{"compound": "orthorhombic CoAsTe", "space_group": "Pbca", "method": "DFT (r2SCAN)", "density [g/cm³]": 7.96, "energy above competing phases [meV/atom]": 0, "cohesive energy [eV/atom]": 3.51}
{"compound": "hexagonal AuGdSi", "space_group": "P-6m2", "method": "DFT (r2SCAN)", "largest atomic moment [μB]": 7.14, "magnetisation [T]": 1.34, "size of the spin polarisation at Fermi level [%]": 15, "lead of parallel spins over the best other order [meV per magnetic atom]": 12}
{"compound": "cubic ZnNb3", "space_group": "Pm-3n", "method": "DFT (r2SCAN)", "formation energy [eV per atom]": -0.02}
{"compound": "Y3Bi5Se12", "space_group": "Cm", "method": "r2SCAN+rVV10", "volume [Å³ per atom]": 29.0}